Calculated properties

When Zn substituting for Al at the Σ5 (310)[001] symmetric tilt grain boundary in L12 Al3Sc (one solute atom per 1.06 nm²) is calculated with RPBE (remark: not checked against measurements), the solute segregation energy to the energetically preferred site from a substitutional site in bulk Al3Sc (negative if bound) is -0.20 eV.